- Si3H8(a) → SiH3SiH2SiH2(a) + H(a) on the Si-terminated (112) face of the tetragonal polymorph of WSi2: rev-vdW-DF2 r(Si···H) of the scissile bond in the transition structure 1.63 Å, transition-state imaginary-mode wavenumber with immobile slab atoms, sign dropped 188 1/cm, transition-state net Bader charge of the adsorbate -0.24 e, ZPE(TS) − ZPE(reactant state) -0.08 eV